interstitial H near the interface of amorphous SiO2 on amorphous InGaZnO4 (0.6 Å into the amorphous InGaZnO4 from interface 2, bonded to 1 O at charge +1, bonded to 1 O at charge -1) was studied in DFT-HSE06 (remark: one site in one model; the H stays a proton, with its electrons on the stack's own atoms; its depth differs with its charge), where its net spin magnetic moment in charge state -1 equals 0.00 μB, its shortest bond distance from the H atom, to a neighbouring O, charge state -1 equals 0.996 Å and its intrinsic atomic orbital (IAO) partial charge of H in charge state -1 equals 0.36 e. P on Se's site in free-standing monolayer WSSe (Janus 2H) was studied in DFT-HSE06 (remark: such sites, shapes and spins missed their lab check), where its total spin magnetization for charge state +1 equals 0.0 μB, its P–W bond length to the nearest neighbor (q = +1) equals 2.41 Å, its Q_B(P) at q = +1 equals -0.58 e, its total spin magnetization for charge state 0 equals 1 μB, its P–W bond length to the nearest neighbor (q = 0) equals 2.38 Å and its Q_B(P) at q = 0 equals -0.57 e. Within DFT-HSE06, an N dangling bond (backed by three Ga) with added F near the interface of Al2O3 on GaN(0001) (1.3 Å deep in GaN, interface 2, N-face (000-1) GaN/Al₂O₃) (remark: one site in one model; the passivant doesn't stay bonded at the defect; the defect moves or rebonds away from this site) is found to have a net spin magnetic moment in charge state -1 of 1 μB, a shortest bond distance from the F atom, to a neighbouring Al, charge state -1 of 1.917 Å, an intrinsic atomic orbital (IAO) partial charge of F in charge state -1 of -0.51 e and a Hirshfeld spin moment of the N atom carrying the most spin, charge state -1 of 0.76 μB. Within DFT-HSE06, a Si vacancy near the interface of SiO2 on Si(001) under 1.5% biaxial tension (2.1 Å on the Si side of interface 1, site bonded to 4 Si atoms) (remark: one site in one model; the defect moves or rebonds away from this site) is found to have a net spin magnetic moment in charge state +2 of 0.00 μB and a minimum Si–Si distance across the vacancy (q = +2) of 2.40 Å. Se-site SH substitutional in a freestanding trigonal-prismatic (2H) MoSe₂ monolayer was studied in DFT-HSE06 (remark: the spin is unsure; such sites, shapes and spins missed their lab check), where its total spin magnetization for charge state -1 equals 2 μB. F-decorated O vacancy near the interface of amorphous HfO₂ on amorphous InGaZnO₄ (0.8 angstroms inside the InGaZnO₄ (amorphous) from interface 1) was studied in DFT-HSE06 (remark: one site in one model), where its net spin magnetic moment in charge state +1 equals 0.00 μB, its shortest bond distance from the F atom, to a neighbouring Zn, charge state +1 equals 2.004 Å and its intrinsic atomic orbital (IAO) partial charge of F in charge state +1 equals -0.60 e. Within DFT-HSE06, the Cl_Se defect in freestanding single-layer 2H-WSe₂ at +2% biaxial strain (remark: such sites, shapes and spins missed their lab check) is found to have a total spin magnetization for charge state +1 of 0.0 μB, a Cl–W bond length to the nearest neighbor (q = +1) of 2.47 Å, a Q_B(Cl) at q = +1 of -0.58 e, a total spin magnetization for charge state 0 of 1 μB, a Cl–W bond length to the nearest neighbor (q = 0) of 2.48 Å and a Q_B(Cl) at q = 0 of -0.60 e. Within DFT-HSE06, nitrogen on the oxygen site with added fluorine near the interface of a-Al₂O₃ on a-InGaZnO₄ (6.5 angstroms inside the InGaZnO₄ (amorphous) from interface 1) (remark: one site in one model; its depth differs with its charge) is found to have a net spin magnetic moment in charge state +4 of 0.00 μB.